When W2MoHfSi5 in Cm is calculated with rev-vdW-DF2, the computed band gap is 0.00 eV.

When ScCuMn₂S₄ in P4/mmm is calculated with PBE, the density is 4.447 g/cm³, the mean distance to the nearest neighbour is 2.350 Å, the lattice constant a is 4.388 Å and the lattice constant c is 6.720 Å.